A neutral Fe vacancy (VFe) (site 1 of 2) in F8Fe3Mn in Cmmm, #65 (24-atom cell) was studied in GGA-PBEsol (remark: not the ground state), where its net magnetic moment of the simulation cell (spin only) equals 32 μB and its largest local magnetic moment (spin contribution) equals 4.471 μB.